Task: estimate the r2SCAN+U result for CrTiO3 in P1.
Answer: per-axis rms displacement of Cr atoms from equilibrium at 0 K 0.036 Å, per-axis rms displacement of Ti atoms from equilibrium at 0 K 0.038 Å and per-axis rms displacement of O atoms from equilibrium at 0 K 0.051 Å

Q: What does DFT (r2SCAN) give for Hg2La3 in I4/mmm?
A: The electric field gradient Vzz at Hg is -6.44 ×10²¹ V/m², the mercury electric field gradient (EFG) asymmetry parameter is 0.00, the abs(CQ) for Hg is 60.2 MHz and the maximum mercury nuclear quadrupole resonance (NQR) frequency is 30.1 MHz.

Q: What does r2SCAN+SOC give for Ni3Cu in P-6m2?
A: The MCA constant is -0.37 MJ/m³ and the magneto-crystalline anisotropy energy E_MCA is -0.033 meV per magnetic atom.

Q: What does r2SCAN+rVV10 give for Sr(111) on HfC(110) (rock salt structure)?
A: The W_sep is 2.49 J m⁻², the W_adh (upper limit 2 × metal surface energy) is 0.86 J m⁻² and the θc is 0 degrees.

Q: What does r2SCAN with HSE06 band edges give for β-Ga2O3(100) covered by PdAs2 (remark: this method failed its lab check)?
A: The Ec − EF at the interface is 1.83 eV and the EF − Ev at the interface is 2.35 eV.

Task: estimate the DFT (r2SCAN) result for AuPt4Pd4 in I4/mmm.
Answer: electric field gradient Vzz at Pt 0.20 ×10²¹ V/m² and platinum electric field gradient (EFG) asymmetry parameter 0.72

Task: estimate the hybrid DFT (HSE06) result for a pair made of a lithium dopant on a beryllium site and a lithium dopant on a beryllium site in α-BeO.
Answer: E_bind (isolated defects minus complex) for neutral pair from neutral constituents 0.49 eV

Task: estimate the r2SCAN+SOC result for holes in the valence band of Bi3AsTe6 in R3m (remark: The undoped crystal's own electrons and holes change the coefficient by 10 μV/K or more up to 10¹⁹ per cm³ at 300 K, up to 10²⁰ at 600 K and up to 10²⁰ at 900 K, and the second set's often at heavier doping and lower temperature too. Those values, of which some even have their sign reversed, hang on the gap, and on giving electrons and holes the same relaxation time. r2SCAN usually makes a gap too narrow. HSE06 gives these bands a gap of 0.07 eV).
Answer: absolute Seebeck coefficient S(T = 600 K) at doping level N = 1e+18 cm⁻³ 13 μV/K, absolute Seebeck coefficient S(T = 600 K) at doping level N = 1e+19 cm⁻³ 62 μV/K and absolute Seebeck coefficient S(T = 600 K) at doping level N = 1e+21 cm⁻³ 64 μV/K

Q: What does DFT (r2SCAN) give for MoTaTi4 in C2/m?
A: The second-order elastic constant C46 is -1.2 GPa.

Task: estimate the DFT (r2SCAN) result for AlGa2IrSc3Ge2 in Amm2.
Answer: electric field gradient Vzz at Ir -5.84 ×10²¹ V/m², iridium electric field gradient (EFG) asymmetry parameter 0.13, abs(CQ) for Ir 115 MHz and maximum iridium nuclear quadrupole resonance (NQR) frequency 57.7 MHz

Task: estimate the r2SCAN+SOC result for IrNi2 in P-3m1.
Answer: Ir orbital moment for magnetization along the c axis 0.020 Bohr magnetons, Ni orbital moment for magnetization along the a axis 0.041 Bohr magnetons and Ir orbital moment for magnetization along the a axis 0.089 Bohr magnetons

Task: estimate the DFT (r2SCAN) result for CaBa2B6O12 in R-3c (at 300 K).
Answer: κL 2.5 W m-1 K-1, phonon thermal conductivity of the isotopically pure crystal 2.5 W m-1 K-1, κL at 100 nm grain size 1.9 W m-1 K-1, thermal diffusivity of the lattice 1.2 mm²/s and mode-heat-capacity-weighted average anharmonic linewidth as a percentage of frequency 2.5

Task: estimate the DFT (r2SCAN) result for the 197Au Mössbauer spectrum of AuLaAsO in P4/nmm.
Answer: quadrupole splitting (QS) at the Au site 0.24 mm/s, electric field gradient Vzz at Au 2.25 ×10²¹ V/m² and gold electric field gradient (EFG) asymmetry parameter 0.00

Task: estimate the r2SCAN+rVV10 shifted to the HSE06 gap result for C4H12N6O4S2 in C2/c.
Answer: Abbe number 8.4

Task: estimate the r2SCAN+SOC result for Pd6NiV in P4/mmm.
Answer: V orbital moment for magnetization along the c axis 0.011 Bohr magnetons and V orbital moment for magnetization along the a axis 0.016 Bohr magnetons

Task: estimate the DFT (r2SCAN) result for In2Au2RhMg5 in P4/mbm.
Answer: electric field gradient Vzz at Au 8.63 ×10²¹ V/m², gold electric field gradient (EFG) asymmetry parameter 0.59, abs(CQ) for Au 114 MHz and maximum gold nuclear quadrupole resonance (NQR) frequency 60.3 MHz